Within r²SCAN, wurtzite CdS (P63mc) with Cl on 1.39% of the S sites (2.8×10²⁰ cm⁻³) (periodic array of neutral dopants, at the undoped r2SCAN+rVV10 lattice, no spin-orbit coupling) (remark: not checked against measurements) is found to have an E_F − E_C (undoped host with the same number of electrons in jellium) of 0.680 eV.

Within r²SCAN, He at a vacancy trap on the Al sublattice of cubic IrAl (space group Pm-3m, cubic) (8 Ir and 6 Al around the helium atom) (remark: the real crystal is probably full of vacancies, unlike this ideal one) is found to have a lowest of the three local vibrational mode energies of He (host atoms fixed) of 67 meV, an energy quantum of the second-highest of the three localised helium vibrations with the host held fixed of 67 meV and a highest vibrational mode energy ħω of He (host atoms fixed) of 67 meV.

the elementary step Co(CO)2(NO)* → Co(CO)(NO)* + CO* on CoSi2(110) with mixed Co/Si termination was studied in rev-vdW-DF2 (remark: this method puts whole depositions too far uphill), where its reaction energy at infinite separation of the adsorbed species equals -0.45 eV.

The recoil ejection of O from the surface of rearranged form of bare β-Ga2O3(010) (kick 25° from the outward normal at a random open azimuth to the O atom, which has 2 O-Ga bonds to the surface and is outermost, 1.37 nm² cell at 0 K, one trajectory after a recoil of 9.37 eV) was studied in r2SCAN molecular dynamics, where its max. O restoring force equals 3.89 eV/Å, its outward z-displacement of O at max. force equals 0.89 Å, its θ_exit (from the surface normal, as the O comes clear) equals 60 degrees, its lateral KE of the ejected O as it comes clear equals 1.57 eV, its slab kinetic energy as the O atom clears the surface equals 0.58 eV and its largest displacement of any substrate atom when the oxygen atom breaks free of the surface equals 0.55 Å.

Within r2SCAN+rVV10, an N atom (in CH6AlN2; bonded to H, N and Al; accepting 2 H bonds from N, donating an H bond to N) of the adsorbed product of the step N-AlMe2* + N2H4 → N-AlMe(NHNH2)* + CH4 (earlier: AlMe3 monomer binds at N-H and loses Me as CH4) on AlN(10-10) fully covered with Al-NH2 and N-H groups (one NH2 per top Al, one H per top N) (coverage = 1.08/nm2) (remark: the product may have lower forms) is found to have a length of the N–H bond of 1.02 Å, a N-N bond distance of 1.45 Å, a length of the N–Al bond of 1.85 Å, a shortest H-bond length H···A (accepted from N) of 2.05 Å, a H···A contact length of the donated hydrogen bond (A = N) of 2.25 Å and a height h above the top non-H atom of the adsorbate-free slab of 0.9 Å.

Within r2SCAN ΔSCF on r2SCAN+rVV10 geometries, a surface Hf atom (bonded to 3 O and 4 F, and to F of the adsorbate; 2.1 Å below the adsorbate-free surface's top heavy atom) beside intact adsorbed HF on HfO2(-111) (monoclinic, fluorinated, F coverage 18.3 nm⁻²) (coverage = 0.76/nm2) (remark: its lab check passed, but had no case like this; the surface is metastable, as it has a lower form; a bond of the surface opens; less sure for a transition metal in a compound) is found to have a Hf 4f7/2 core-level shift with respect to the substrate line of 1.10 eV, a Hf 4f7/2 CLS in the initial-state approximation, relative to the substrate peak of 0.77 eV and a relaxation contribution to the Hf 4f7/2 chemical shift with respect to the substrate peak of 0.33 eV.

Interstitial Rh (Rh_i) diffusion in cubic zirconium nitride (ZrN) (space group Fm-3m, cubic) was studied in optB86b-vdW on r2SCAN geometries (remark: not checked against measurements), where its migration barrier in all three dimensions equals 0.48 eV, its highest saddle-point energy along the Rh diffusion path relative to bulk Rh equals 8.38 eV, its energy of the true interstitial relative to the lowest-energy configuration, in which it occupies a host site equals 0.30 eV and its direct interstitial hopping barrier (no intermediate substitutional configuration) equals 0.18 eV.

Within r²SCAN, GaN:Al (P63mc, [Al] = 2.7×10²¹ cm⁻³, 6.25% of Ga sites) (periodically repeated neutral dopants, lattice constants fixed at the undoped r2SCAN values, no SOC) (remark: not checked against measurements) is found to have a host-band free-carrier count per dopant of 0.00.